Simulation summary

1. MgCuAs in P3m1: DFT-PBEsol lowest zone-centre optic mode frequency (negative when imaginary) 66.88 1/cm
2. Ta3Ru3GeSi2 in P-62m: DFT-r2SCAN lattice parameter a 6.328 Å, cell parameter along the c axis 3.856 Å, density ρ 12.11 g/cc, average nearest-neighbor distance 2.511 Å, mean bond length at the Ta site for 15-fold coordination 2.953 Å
3. tetragonal Ti5Zn2Al in No. 139: PET-MAD-S 1.6 (machine-learned potential) (remark: without LO-TO splitting) highest phonon wavenumber at q = 0 (without LO–TO splitting) 299 1/cm
4. Al5B20CN24 in P1: DFT-r2SCAN lattice parameter a 6.533 Å, b lattice parameter 8.009 Å, cell parameter along the c axis 8.024 Å